Calculated properties

When In2Al2P3As (space group P-4m2) (+1.5% uniaxial strain along [110]) is calculated with mBEEF, the energy relative to the unstrained cell is 1.242 meV/atom and the uniaxial stress, positive in tension is 1.208 GPa.

We ran N12-SX on Cd2 Hg2 Se3 Te1 (space group P3m1) and found that its calculated smallest direct gap is 0.231 eV.

When Ba1 K1 Sb1 (space group F-43m) is calculated with WC, the energy of formation is -0.76 eV per atom.

When Hf2Ti2As (space group P-3m1) is calculated with r2SCAN, the density is 8.844 g/cm³, the mean distance to the nearest neighbour is 2.741 Å, the lattice constant a is 3.343 Å, the lattice constant c is 10.24 Å and the mean distance from the As site to its 6 nearest neighbours is 2.661 Å.

We ran r2SCAN on BaNa2La (space group P4/mmm) and found that its calculated band gap is 0.00 eV.

We ran revTPSS on Co1 Ge1 Ni1 Si3 (space group R3m) and found that its density of states within about 0.2 eV of the Fermi level is 0.205 states/eV per atom.

We ran r2SCAN on cubic antiperovskite Ni3CuN and found that its energy of formation is -0.01 eV per atom.

When Li6S2Se (space group I4/mmm) (-0.75% biaxial strain in the (001) plane) is calculated with optB88-vdW, the energy relative to the unstrained cell is 0.621 meV/atom and the mean in-plane stress, positive in tension is -0.682 GPa.

When Sr2Ru4Ge2AsP (space group Amm2) (+2% biaxial strain in the (100) plane) is calculated with rev-vdW-DF2 (remark: doubtful), the density of states within about 0.2 eV of the Fermi level is 0.458 states/eV per atom.

We ran SG4 on NbVB2 (space group Pmc21) and found that its density of states within about 0.2 eV of the Fermi level is 0.263 states/eV per atom.

When Cd1 Sn1 Te4 Zn2 (space group I-4) is calculated with vdW-DF-cx (remark: without LO-TO splitting), the top optical phonon is 186 cm⁻¹.

We ran rVV10 on Sc2 Ta1 Zn6 (space group P6/mmm) (remark: doubtful: it includes the strain energy of another functional's geometry) and found that its energy of formation is -0.21 eV per atom.

We ran PBEsol on Ru2 Ta1 Zr1 (space group P4/mmm) and found that its elastic constant C13 is 194.6 GPa, its elastic constant C33 is 249.6 GPa, its elastic constant C44 is 71.24 GPa, its Drude plasma energy (mean over directions) is 5.455 eV, its Drude plasma energy (in the basal plane) is 5.127 eV and its Drude plasma energy (along c) is 6.059 eV.

We ran LDA on Pd3PtIn4 (space group Pm) (remark: doubtful: it includes the strain energy of another functional's geometry) and found that its energy of formation is -0.48 eV per atom.

We ran r2SCAN on Ir2 Pt1 (space group P-3m1) and found that its density of states within about 0.2 eV of the Fermi level is 1.099 states/eV per atom, its mean Fermi velocity is 4.974 10⁵ m/s, its Drude plasma energy (mean over directions) is 8.474 eV, its Drude plasma energy (in the basal plane) is 8.741 eV, its Drude plasma energy (along c) is 7.914 eV and its resistivity times mean free path, ρλ (mean over directions) is 4.586 10⁻¹⁶ Ω m².

We ran HISS on Ba2 Ga3 Si1 (space group P6/mmm) and found that its density of states within about 0.4 eV of the Fermi level is 0.342 states/eV per atom.